Calculated properties

When the oxygen–vacancy complex (O_C–V_C) in 4H-SiC (ground-state configuration along the migration path) is calculated with r2SCAN meta-GGA (remark: a rival form or path lies close; not checked against measurements), the relaxation volume in charge state 0 is -1.3 Å3.
When the fluorine–nitrogen complex (F_O–N_i) in monoclinic HfO2 (P21/c) (lowest-energy structure taken separately for each charge) is calculated with r2SCAN meta-GGA (remark: not checked against measurements), the relaxation volume in charge state 0 is 7.3 Å3, the strain derivative of the formation energy in charge state 0 under tensile biaxial strain in the (001) plane is -10 meV/% and the slope of defect formation energy vs. axial tensile strain, uniaxial stress in the [100] direction, q = 0 is -44 meV/%.
When the calcium–vacancy complex (Ca_Al–V_Al) in AlN (ground-state configuration along the migration path) is calculated with r2SCAN meta-GGA (remark: the pair may not be bound; not checked against measurements), the relaxation volume in charge state -4 with the Fermi level at the valence band maximum is 19.0 Å3 and the Ω_rel for q = -4 with EF at the conduction-band minimum is -8.0 Å3.
We ran r2SCAN meta-GGA on a magnesium–oxygen divacancy (V_Mg–V_O) in MgO (lowest-energy structure taken separately for each charge) (remark: not checked against measurements) and found that its relaxation volume in charge state -1 with the Fermi level at the valence band maximum is 3.1 Å3 and its Ω_rel for q = -1 with EF at the conduction-band minimum is -6.7 Å3.
When the boron–vacancy pair (B_Si–V_Si) in Si (ground-state configuration along the migration path) is calculated with DFT (PBEsol) (remark: a rival form or path lies close; the same calculation in r2SCAN missed its lab check), the relaxation volume in charge state -1 with the Fermi level at the valence band maximum is -26.3 Å3 and the Ω_rel for q = -1 with EF at the conduction-band minimum is -23.3 Å3.
When the sulfur–vacancy complex (S_N–V_N) in β-Si3N4 (ground-state configuration along the migration path) is calculated with DFT (PBEsol) (remark: a rival form or path lies close; not checked against measurements), the relaxation volume in charge state +2 with the Fermi level at the valence band maximum is 9.3 Å3 and the Ω_rel for q = +2 with EF at the conduction-band minimum is 13.5 Å3.
We ran HSE06 hybrid DFT on the carbon interstitial in corundum (Al2O3) (ground-state configuration along the migration path) (remark: not checked against measurements) and found that its relaxation volume in charge state -2 with the Fermi level at the valence band maximum is 15.1 Å3 and its Ω_rel for q = -2 with EF at the conduction-band minimum is -1.3 Å3.
When the carbon–fluorine complex (C_O–F_O) in monoclinic Ga2O3 (lowest-energy structure taken separately for each charge) is calculated with DD-r2SCAN (remark: not checked against measurements), the relaxation volume in charge state -1 with the Fermi level at the valence band maximum is 11.9 Å3, the Ω_rel for q = -1 with EF at the conduction-band minimum is 4.7 Å3, the formation energy shift per percent of tensile biaxial (001) strain, q = -1, at EF = EV is -244 meV/% and the formation energy change per unit tensile strain under [100] uniaxial stress, q = -1, EF at the valence band maximum is -71 meV/%.